DFT results

Formula  Symmetry  System  Functional  Remark  Result
ordered In₀.₇₅Al₀.₂₅As₀.₅Sb₀.₅  Fmm2, orthorhombic  neutral missing In atom (site 2 of 2), 32-atom supercell, elemental reference states  MS-B86bl  doubtful: it includes the strain energy of another functional's geometry  formation energy 2.51 eV
Nb2B3  Cmcm  Ni substituting for Nb (12-fold site), 25% Ni  TPSS  -  density of states within about 0.4 eV of the Fermi level 0.374 states/eV per atom